compound, system, theory, remark, result
three-step thermal ALD of Rh on the Rh(111) surface (Rh(acac)(CO)2 → NH3 → H2), "doses: 10 Pa for 2 s then 100 Pa for 10 s then 100 Pa for 10 s, with 5 s purges, acac: acetylacetonate", a mean-field microkinetic model on RPBE//rev-vdW-DF2 (worse than guessing on published processes), "this model missed its lab check; the model has no sink for the precursor's carbon, so any that stays limits growth; saturation is unsure, as dense layers rebuild the surface; no growth of Rh, with solid C favoured; that may be false, as this functional puts deposition too far uphill", net number of Rh atoms deposited per unit area per cycle at 100 °C 0.044 atoms/nm²
RhSi thermal ALD with sequential RhCl3 and SiH3N(CH3)2 pulses on Si-terminated RhSi(011) (MnP-type cell with b < a < c), "doses: 10 Pa for 2 s then 100 Pa for 10 s, with 5 s purges", a mean-field microkinetic model on optB88-vdW//rev-vdW-DF2 (worse than guessing on published processes), "this model missed its lab check; growth from the precursor alone may be false; some by-products' volatility is assumed; saturation is unsure, as dense layers rebuild the surface; unlimited, CVD-like growth from an endless supply of gas, with solid C favoured", net number of Rh atoms deposited per unit area per cycle at 300 °C 610 atoms/nm²; net number of Si atoms deposited per unit area per cycle at 300 °C 820 atoms/nm²; net number of Rh atoms deposited per unit area per cycle at 400 °C 16000 atoms/nm²; net number of Si atoms deposited per unit area per cycle at 400 °C 22000 atoms/nm²